First-principles data

When a complex of H at an interstitial site and Be substituting for Ga in monoclinic gallium oxide (Ga site (4 × O, 1.84–1.87 Å), q = 0) is calculated with r²SCAN, the Bader effective charge of an individual Ga atom at a distance of 3.0 Å from the defect center is 1.91 e, the avg. Bader charge (2 Ga sites, 3.6 Å from defect center) is 1.90 e, the avg. Bader charge (2 O sites, 3.6 Å from defect center) is -1.31 e and the Bader effective charge of an individual O atom at a distance of 3.8 Å from the defect center is -1.30 e.

When a complex of a vacancy on the Ga sublattice and P substituting for N in hexagonal gallium nitride (charge state -3) is calculated with r²SCAN, the Bader effective charge of an individual Ga atom at a distance of 3.6 Å from the defect center is 1.62 e and the avg. Bader charge (2 Ga sites, 3.7 Å from defect center) is 1.61 e.

When a complex of Mg substituting for Ga and a Ga-on-As antisite defect in ZB gallium arsenide (charge state +3) is calculated with r²SCAN, the Bader effective charge of an individual Ga atom at a distance of 2.5 Å from the defect center is 0.30 e, the avg. Bader charge (2 Ga sites, 2.6 Å from defect center) is 0.32 e, the avg. Bader charge (3 As sites, 3.3 Å from defect center) is -0.85 e, the Bader effective charge of an individual Ga atom at a distance of 3.8 Å from the defect center is 0.62 e, the avg. Bader charge (3 Ga sites, 4.0 Å from defect center) is 0.64 e and the avg. Bader charge (2 As sites, 4.2 Å from defect center) is -0.63 e.

We ran r²SCAN on Se substituting for P in zincblende gallium phosphide (charge +1, atom: Ga with 3 P at 2.34 Å and 1 Se at 2.52 Å, 2.5 Å from the defect) and found that its ground-state partial charge on gallium from Bader analysis is 0.82 e and its Ga Bader charge variation ΔQ with respect to the perfect lattice is 0.02 e.